Crystal	Space group	Case	Theory	Remark	Result
amorphous InZnO_x (In/Zn = 1/3)	-	O atom (neighbours Zn at 1.88 Å (which has 3 O), Zn at 1.94 Å (3 O), Zn at 1.94 Å (4 O), Zn at 2.07 Å (5 O); 2.75 Å from the defect) at an O vacancy holding one H (charge +1; as H on metal; the missing O was bonded to 2 In and 1 Zn; nearest metals Zn at 1.8 Å, In at 2.1 Å, Zn at 2.7 Å, In at 2.7 Å and Zn at 2.9 Å)	DFT (r2SCAN)	not checked against measurements; a learned potential made the glass; includes a lasting rearrangement of the glass; without the cell's charged background, about 0.2 eV higher per unit of positive charge; with the core hole its sign may differ	O 1s binding energy shift in the initial-state approximation, relative to the O mean in the pristine film 0.22 eV; initial-state O 1s core-level binding energy shift relative to the same atom in the defect-free structure 0.63 eV
BuOH adsorbed on bare Co(0001)	-	coverage 1.19 per nm², intact	r2SCAN+rVV10	-	Q$_{Bader}$(adsorbate), net -0.03 e; adsorbate-induced work-function shift, Δφ -1.25 eV; magnitude of the net Hirshfeld spin moment on the adsorbate 0.05 Bohr magnetons
the reaction Al(CH3)3Cl* → Al(CH3)2Cl* + CH3* on Al-terminated θ-CuAl2(001)	-	-	rev-vdW-DF2	this method puts whole depositions too far uphill	reaction energy with each species adsorbed separately -0.54 eV
supported Pt_2 cluster on bare α-Al$_2$O$_3$(0001)	-	lowest form found, unreacted with the surface	DFT-PBEsol	the same calculation in r2SCAN+rVV10 missed its lab check; the program warned about an electronic state; the flat form isn't level	average energy per atom needed to remove all atoms of the cluster from the surface to vacuum as free atoms 3.55 eV
an O dangling bond (backed by one Al) near the interface of amorphous Al2O3 on monolayer MoS2	-	0.3 Å into the amorphous Al2O3 from interface 2, Fermi level at the VBM of monolayer MoS2, against H2 molecules	r2SCAN+rVV10	one site in one model; includes a wider rearrangement of the stack; the carrier is trapped on other atoms nearby; not converged with the cell's size; not checked against measurements	E^f (q = 0), H-passivated site as reference 2.53 eV
Al3Nb	I4/mmm	0.2 at.% excess Nb, D022 structure	r2SCAN + transition-state theory with r2SCAN vibrations	this method missed its lab check on diffusion in compounds; leaves out a mechanism that could be faster; a lower path may exist	diffusion activation energy Q of Al in the c direction at 300 °C (net atomic transport, not tracer) 2.94 eV; log10 of the mass-transport (non-tracer) diffusion coefficient of Al along the c axis in cm²/s at 100 °C -41.2; log10 of the mass-transport (non-tracer) diffusion coefficient of Al along the c axis in cm²/s at 300 °C -27.4; log10 of the mass-transport (non-tracer) diffusion coefficient of Al along the c axis in cm²/s at 400 °C -23.5; D$_0$ of Al for net transport (not tracer), ∥ c 0.03 cm²/s; activation volume ΔV* of the net-transport diffusion coefficient of Al along c (not the tracer coefficient) 0.96 atomic volumes
Al(N(CH3)2)(C2H5)2 adsorbed on Al-terminated Al3Ti(110)	-	-	detailed balance with unit sticking on r2SCAN+rVV10//rev-vdW-DF2	the same calculation in rev-vdW-DF2 missed its lab check on binding energies; some starts fell apart, so it may be short-lived	log10(k$_{des}$/s⁻¹) at 200 °C -1.1; log10(k$_{des}$/s⁻¹) at 300 °C 2.4; log10(k$_{des}$/s⁻¹) at 400 °C 4.8
HCOOH(ads) → HCO(ads) + OH(ads) on F-covered Mo(110), initial F coverage 10.7 atoms nm⁻²	-	1.12 nm² cell	r2SCAN+rVV10//rev-vdW-DF2	the same calculation in rev-vdW-DF2 missed its lab check on clean surfaces' barriers; the layer rearranges into a higher form than its reference, and a lower one may exist; the layer has a lower arrangement that the search missed; the barrier may be too high, as the path starts above the reactants' lowest state	forward barrier E$_a$,fwd, referenced to the adsorbed reactant 0.51 eV; E$_a$,rev (from separately adsorbed products) 2.21 eV
amorphous InZnO_x (In/Zn = 1/1)	-	In atom (bonded to 6 O at 2.10 to 2.26 Å), defect-free, quenched sample 4	LAK on r2SCAN geometries	such values missed their lab check, which had only other elements; a learned potential made the glass	C_Q (e²qQ/h) of ¹¹⁵In 137 MHz
isolated Zn⁰–Ru⁰ atom pair	-	lowest electronic state found, classical scattering by the repulsive part of the potential, by centre-of-mass energy	scalar-relativistic ωB97M-V	not checked against measurements	σ$_m$ at 100 eV 4.11 Å²; σ$_m$ at 300 eV 2.58 Å²; σ$_m$ at 1000 eV 1.42 Å²; σ$_m$ at 3000 eV 0.778 Å²
ruthenium on Al sites in the RuAl(110) / Si-terminated 3C-SiC(111) coincidence interface	-	substituting for Al 1.4 Å from the interface plane, one antisite atom per 1.64 nm², matched at 13:20 surface cells, rotated by 16.1°, SiC strained by 0.8% and -1.3%	DFT (r2SCAN)	not checked against measurements; an idealized interface, with no sites tried inside the SiC; the host has moments that may be an artifact	impurity segregation energy with respect to a substitutional lattice site in bulk RuAl (negative if bound) -0.56 eV
amorphous oxide with a metal composition of In:Ga:Zn = 4:2:3	-	O atom (bonded to 2 In and 1 Ga; 3.41 Å from the defect) at an O vacancy holding one H (charge +1; as H on metal; the missing O was bonded to 2 In and 1 Ga; nearest metals Ga at 1.6 Å, In at 2.1 Å, In at 2.9 Å, In at 3.1 Å and Ga at 3.2 Å)	DFT (r2SCAN)	such values missed their lab check; a learned potential made the glass	¹⁷O NMR quadrupolar coupling parameter C_Q 5.64 MHz; electric field gradient asymmetry parameter 0.14
one Au atom on free-standing monolayer 1H-MoTe2 with one Mo vacancy	-	-	RPBE on r2SCAN+rVV10 geometries	not checked against measurements; a trap on the path costs more to leave; leaving the opening costs more	through-plane migration barrier across the sheet from the landing site 0.58 eV
Si–O bond cleavage in Si(OSiH$_3$)$_2$(OH)-OSiH$_3$ (a cluster model of SiO$_2$) by H$_3$PO$_4$ together with H$_3$O⁺ in aqueous solution	-	3 further explicit waters, etchant at 1 mol/L, its parts already together, associative path	r2SCAN-D4/SMD//B3LYP-D4	this method missed its lab check	Gibbs free energy of the reactant complex relative to the separated reactants at 25 °C 20.9 kJ/mol; Gibbs energy of activation Δ‡G for TS1 measured from the isolated reactants (formation of the Si-O bond, 25 °C) 53.5 kJ/mol; G$_{rel}$ of the 1st intermediate (adduct, T = 25 °C, referenced to separated reactants) 44.6 kJ/mol; G(TS2) − G(separated reactants) for H transfer at 25 °C 63.9 kJ/mol; second-intermediate free energy referenced to the free reactants (adduct, 25 °C) 64.1 kJ/mol; Int3 adduct free energy vs. free reactants (25 °C) 63.6 kJ/mol
amorphous InGaO_x (In/Ga = 1/2)	-	O atom (bonded to 2 In and 1 Ga; 3.13 Å from the defect) at interstitial H (charge -1; as a hydroxyl; nearest metals Ga at 2.4 Å, In at 2.5 Å, In at 2.8 Å, Ga at 2.9 Å and Ga at 3.0 Å)	HSE06 on r2SCAN geometries	such values missed their lab check; a learned potential made the glass; it may ionize in a larger cell; metals trap two of the electrons, and in HSE06 such forms are almost never as stable as charge +1	¹⁷O NMR quadrupolar coupling parameter C_Q 5.41 MHz
an adlayer of atomic Cl on Mo/N-terminated β-Mo2N(001)	-	1.08 nm² cell	rev-vdW-DF2	not checked against measurements; a forced packing, past saturation	integral formation energy per adsorbate at 12.0 nm⁻², referred to gaseous Cl$_2$ -1.83 eV
underdense amorphous InGaZnO$_4$ of density 5.53 g/cm³	-	O atom (bonded to 1 Ga and 2 Zn at 1.84 to 1.91 Å) (the lower in coupling of 2 such), defect-free, quenched sample 3	LAK on r2SCAN geometries	such values missed their lab check; a learned potential made the glass	¹⁷O NMR quadrupolar coupling parameter C_Q 4.44 MHz
MgCp2 adsorbed on Si0.5Ge0.5(100)-(2×1), with one H on each dimer atom	-	coverage 0.82 per nm², intact	r2SCAN+rVV10	one random arrangement of the alloy	shortest non-bonded adsorbate Mg to surface H distance 3.24 angstrom
amorphous SiO$_2$ with 4.1 OH per 100 Å² of surface	-	reaction O-H* + Ru(cymene)(chd) → O-Ru(cymene)(chd·H)* (Ru(cymene)(chd) = (1,3-cyclohexadiene)(p-cymene)ruthenium) at a full inhibitor layer of bis(dimethylamino)dimethylsilane (bound by SiMe2(NMe2)2 + H* → SiC4H12N* + C2H7N; 2.1 per nm²), 1.45 nm² cell, gas at 10 Pa	transition-state theory on ωB97M-V//r2SCAN+rVV10	not checked against measurements; an unconfirmed saddle; one patch of a glass that a learned potential made; the product can fall back, so it assumes a further step that takes 1 s; the slab has a lower form; with estimated vibrations	log₁₀ of the net reaction rate per surface site (s⁻¹) at 150 °C, side reactions ignored -19.9; log₁₀ of the net reaction rate per surface site (s⁻¹) at 250 °C, side reactions ignored -19.2; log₁₀ of the net reaction rate per surface site (s⁻¹) at 350 °C, side reactions ignored -18.7
gas-phase dissociative electron attachment e⁻ + 4-MeC6H4NH2 → C7H7 (SMILES Cc1cc[c]cc1) + NH2⁻	-	parent molecule: 4-methylaniline	B2GP-PLYP-D3(BJ)//ωB97X-D3(BJ)	not checked against measurements	reaction threshold energy from thermochemistry at 0 K 3.79 eV
isolated Li⁰–B⁰ atom pair	-	lowest electronic state found, relative to the separate atoms	scalar-relativistic MP2	not checked against measurements	two-body interaction energy at 0.05 Å separation 3294.6 eV; two-body interaction energy at 0.07 Å separation 2136.7 eV; two-body interaction energy at 0.1 Å separation 1314.3 eV; two-body interaction energy at 0.125 Å separation 954.9 eV; two-body interaction energy at 0.15 Å separation 727.4 eV; two-body interaction energy at 0.2 Å separation 458.6 eV
HZO (HfZrO$_4$)	Pc	silicon-hydrogen pair (Si$_\text{Hf}$–H$_\text{i}$), polar orthorhombic phase, Hf and Zr in alternate (001) planes, charge +1, C1 symmetry, atom: the defect's H, with 1 O and 1 Zr as neighbours	DFT (r2SCAN)	the structure may be metastable in r2SCAN	on-site force constant along the stiffest axis (all other atoms fixed) 43.3 eV/Å²; on-site force constant along the intermediate principal axis (all other atoms fixed) 4.81 eV/Å²; on-site IFC (softest axis, other atoms fixed) 1.12 eV/Å²; harmonic ZPE(H) − ZPE(D) 90 meV
Ge–Ge bond-breaking reaction between water and GeH(SiH$_3$)$_2$-GeH$_3$ (a cluster representing SiGe) under aqueous conditions	-	3 further explicit waters, in pure water, an alternative to the lowest path found, direct path with no adduct	PBE0-D3(BJ)/SMD//B3LYP-D4	this method missed its lab check; a structure keeps a stray imaginary mode; ωB97M-V's barriers for Ge and SiGe are far above those from measured etch rates	Gibbs free energy barrier at 25 °C (largest rise from the reactants or any preceding minimum) 194.3 kJ/mol
reaction Ir(EtCp)(cod)(g) + 9/2 H2(g) → Ir(s) + 15/2 C2H4(g)	-	cod: 1,5-cyclooctadiene	rev-vdW-DF2	this method missed its lab check, putting depositions too far uphill	reaction energy without zero-point or thermal corrections 2.27 eV; ΔG$_{rxn}$ (200 °C, each gas at 1 bar) -0.09 eV; ΔG$_{rxn}$ (300 °C, each gas at 1 bar) -0.65 eV; ΔG$_{rxn}$ (400 °C, each gas at 1 bar) -1.18 eV
Si(001)-(2×1) surface terminated with hydrogen except at the reaction site	-	band of the twist of GeH2 bonded to two Si (mixed with the wag of GeH2 bonded to two Si; one mode per cell) at the reacting site before the step Cl* + H* → HCl(g) (with one atom from each of two neighbouring top atoms that aren't dimerised (GeH-Cl and GeH-H); each site atom also has an outer H), 2.4 nm² cell	r2SCAN+rVV10	-	vibrational frequency in the harmonic approximation 571 cm^-1; harmonic frequency with H replaced by D 405 cm^-1
isolated Ba⁰–Pb⁰ atom pair	-	lowest electronic state found, relative to the separate atoms	scalar-relativistic CCSD(T)	not checked against measurements	two-body interaction energy at 1.1 Å separation 258.1 eV
the reaction AlFI2* → AlFI* + I* on Al-terminated Al3Ta(110)	-	-	rev-vdW-DF2	-	d(Al–I) at the transition state for the bond being cleaved 3.53 angstrom; magnitude of the TS imaginary frequency with the slab atoms held fixed 21 cm^-1; net Bader charge on the adsorbate in the activated complex -1.16 e; change in forward activation energy on including zero-point energy -0.01 eV
monoclinic (P21/c) ZrO$_2$ with La on 12.5% of cation sites and F on 6.25% of anion sites	-	stress-free, one quasi-random Zr28La4O60F4 cell	DFT (r2SCAN)	not checked against measurements	direction-averaged optical permittivity 4.64
C at the Σ7 (0001) twist grain boundary in hcp Ru	-	one solute atom per 1.33 nm²	DFT-PBEsol	the same calculation in r2SCAN missed its lab check	solute trapping energy at the most stable trap site relative to an interstitial site in bulk Ru, negative if trapped -1.35 eV
gas-phase dissociative electron attachment e⁻ + Si(O)Me2 → SiMe2⁻ + O	-	-	r2SCAN-D4//ωB97X-D3(BJ)	not checked against measurements	reaction threshold energy from thermochemistry at 0 K 6.09 eV
gaseous Ru(NH2NH)F4	-	-	ωB97X-D3(BJ)	spin-contaminated	dipole moment 7.45 D
dangling bond of Si3≡C• type near the SiO$_2$ interface with both polar faces of 4H-SiC (model 2)	-	0.9 Å into the 4H-SiC from interface 2, the C face, (000-1), of 4H-SiC against SiO2, Fermi level at the VBM of 4H-SiC, against H2 molecules	hybrid DFT (HSE06)	one site in one model; not checked against measurements	E^f (q = +1), H-passivated site as reference 2.51 eV; E^f (q = 0), H-passivated site as reference 2.26 eV; E^f (q = -1), H-passivated site as reference 4.03 eV